With ωB97X-D3(BJ), we obtain for the ligand-exchange pathway from AlH(C2H5)2 + BH3 to AlH2(C2H5) + BH2CH2CH3 in the gas phase a reacting Al-C bond length in reactant 1 of 1.96 Å, a Mayer bond index for the Al-C bond that reacts in the first reactant of 1.03, a Hirshfeld partial charge on the Al atom of the first reactant of 0.54 e, a d(B–H) of the reacting bond in the second reactant of 1.20 Å, a B-H Mayer BO (reacting bond, reactant 2) of 0.98 and a q_Hirshfeld(B) in reactant 2 of 0.18 e.
With BEEF-vdW on rev-vdW-DF2 geometries, we obtain for an ordered monolayer of the amine C4H11N (R-NH2 → RNH2*, R = butyl) on uncovered β-Mo2N (001) surface (molecules packed at 5.54 per nm², 1 to a cell) (remark: this kind of calculation missed its lab check; r2SCAN+rVV10's magnetism here may be an artefact; such changes were mostly too negative; its size may be too small, as electrons can leak through the layer) a Φ_coated − Φ_uncoated of -2.07 eV.
Calculations on adsorbed SiFI3 on Si–Ti-terminated C54-TiSi2(131) (lattice constants ordered a < b < c) with RPBE//rev-vdW-DF2 (remark: the same calculation in rev-vdW-DF2 missed its lab check; an adsorbate has partly split; close to its periodic image, so may depend on the cell's size; some starts fell apart, so it may be short-lived) yield a surface binding energy of the adsorbate, Eb (negative if bound) of -1.13 eV and a reaction energy of formation from gaseous HF, SiH4, HI and H2 of -3.94 eV.
Calculations on a surface Zr atom (bonded to 6 O and H; 0.9 Å below the adsorbate-free surface's top heavy atom) beside intact adsorbed SiHCl3 on clean monoclinic ZrO2(-111) surface (0.75 nm⁻² coverage) with r2SCAN on r2SCAN+rVV10 geometries (remark: at best metastable, as a reacted form is lower) yield a Zr Bader charge (ground state) of 2.59 e and a Bader charge of Zr with the core hole (hole charge included) of 2.63 e.